Computed values

* oxygen on a monolayer of Pt on Ru(0001), after 30 L of O2 at 400 K: PET-MAD (a learned potential) ΔE$_{ads}$ for the last O atoms to adsorb -0.79 eV, average adsorption energy E$_{ads}$ per oxygen adatom -1.25 eV
* chemisorbed O on 1 ML Rh/Ir(111) after dosing 255 L of O$_2$ at 200 K: r2SCAN (VASP, hop ceiling: 0.3) ΔE$_{ads}$ for the last O atoms to adsorb -1.69 eV, average adsorption energy E$_{ads}$ per oxygen adatom -1.87 eV
* O-covered Ti(0001) prepared by dosing 300 L of O$_2$ at 600 K: PET-MAD (a learned potential) ΔE$_{ads}$ for the last O atoms to adsorb -6.80 eV, average adsorption energy E$_{ads}$ per oxygen adatom -7.12 eV
* oxygen on a monolayer of Pd on Ru(0001), after 1 L of O2 at 450 K: r2SCAN (VASP) ΔE$_{ads}$ for the last O atoms to adsorb -0.91 eV, average adsorption energy E$_{ads}$ per oxygen adatom -0.91 eV
* chemisorbed O on 1 ML Mo/W(110) after dosing 3 L of O$_2$ at 350 K: the mean of r2SCAN and BEEF-vdW ΔE$_{ads}$ for the last O atoms to adsorb -4.02 eV, average adsorption energy E$_{ads}$ per oxygen adatom -4.23 eV
* O-covered Co(0001) prepared by dosing 3 L of O$_2$ at 350 K: the mean of r2SCAN and BEEF-vdW (remark: a bulk oxide is more stable) ΔE$_{ads}$ for the last O atoms to adsorb -2.20 eV, average adsorption energy E$_{ads}$ per oxygen adatom -2.55 eV
* O-covered W(110) prepared by dosing 3 L of O$_2$ at 300 K: the mean of r2SCAN and BEEF-vdW ΔE$_{ads}$ for the last O atoms to adsorb -4.08 eV, average adsorption energy E$_{ads}$ per oxygen adatom -4.08 eV
* O-covered Pd(111) prepared by dosing 10 L of O$_2$ at 450 K: the mean of r2SCAN and BEEF-vdW ΔE$_{ads}$ for the last O atoms to adsorb -1.41 eV, average adsorption energy E$_{ads}$ per oxygen adatom -1.42 eV